DFT results

| crystal | case | method | remark | decadic logarithm of the 25 °C gas pressure in bars | decadic logarithm of the 100 °C gas pressure in bars | decadic logarithm of the 400 °C gas pressure in bars |
|---|---|---|---|---|---|---|
| additional S atom in a-Ti42Si8N50 | mean over cells, most stable site half filled in equilibrium with ideal triplet S2 gas | DFT (r2SCAN) | not checked against measurements; the glass itself settled at a site, which makes this unsure; a most stable site has a host atom moved to another place, and a lower one may have been missed; a cell of the glass isn't fully settled; a site's energy may be too low, if the glass itself settled; a learned potential made the glass | -83.5 | -64.8 | -31.6 |